{"compound": "a-Hf₀.₅Zr₀.₅O₂/a-SiO₂ stack", "system": "Hf atom (bonded to 6 O at 1.97 to 2.17 Å; 4.0 Å from the defect's centre; 3.3 Å into the amorphous Hf0.5Zr0.5O2 from the interface) at interstitial H (charge -1; 3.0 Å into the amorphous Hf0.5Zr0.5O2 from the interface) in a stack", "method": "PBEsol ΔSCF on HSE06 geometries", "remark": "atoms' shifts narrowly missed their lab check; one small model of the interface; the frozen core made Hf's shifts 21% too large in test molecules", "core-level Hf 4f binding-energy shift (relative to the mean line inside the amorphous Hf0.5Zr0.5O2 without the defect) [eV]": -0.32, "initial-state part of the Hf 4f shift (relative to the mean line inside the amorphous Hf0.5Zr0.5O2 without the defect) [eV]": -0.44, "final-state (screening) part of the Hf 4f shift (relative to the mean line inside the amorphous Hf0.5Zr0.5O2 without the defect) [eV]": 0.12}
{"compound": "HfO2/SiO2 on Si(001)", "system": "Hf atom (bonded to 6 O at 1.95 to 2.47 Å; 2.5 Å from the defect's centre; 0.6 Å into the amorphous HfO2 from the SiO2/HfO2 interface nearest the channel's upper face) at an O vacancy (charge 0; 1.6 Å into the amorphous HfO2 from the SiO2/HfO2 interface nearest the channel's upper face) in a stack", "method": "PBEsol ΔSCF on HSE06 geometries", "remark": "atoms' shifts narrowly missed their lab check; one small model of the interface; atoms move off their sites; the defect has rebonded away from its first site; without the defect, a final state kept from drawing electrons into an empty level; a final state kept from drawing electrons into an empty level; the frozen core made Hf's shifts 21% too large in test molecules", "core-level Hf 4f binding-energy shift (relative to the same atom without the defect) [eV]": -0.65, "initial-state part of the Hf 4f shift (relative to the same atom without the defect) [eV]": -0.58, "final-state (screening) part of the Hf 4f shift (relative to the same atom without the defect) [eV]": -0.07}
{"compound": "a-HfO₂/a-InGa₃Zn₂O₈ stack", "system": "Hf atom (bonded to 6 O at 2.02 to 2.32 Å and 2 F at 2.14 to 2.50 Å; bonded to the added F; 0.2 Å into the amorphous HfO2 from the interface) at an O vacancy with added 2 F (charge 0; 0.2 Å into the amorphous HfO2 from the interface) in a stack", "method": "r²SCAN ΔSCF on HSE06 geometries", "remark": "atoms' shifts narrowly missed their lab check; one small model of the interface; includes a wider rearrangement of the stack; a lower structure may be missing; the frozen core made Hf's shifts 21% too large in test molecules", "core-level Hf 4f binding-energy shift (relative to the mean line inside the amorphous HfO2 without the defect) [eV]": 0.01}
{"compound": "HfSiO4", "space_group": "I41/amd", "system": "Al on Si's site next to F on O's site, charge 0, atom: Hf with 7 O at 2.05 to 2.28 Å and 1 F at 2.18 Å, 2.2 Å from the defect", "method": "HSE06 ΔSCF on r²SCAN geometries", "remark": "such values missed their lab check, which had only other elements; the frozen core may make Hf's shifts 10 to 20% too large", "core-level Hf 4f binding-energy shift (relative to the perfect crystal) [eV]": 0.29}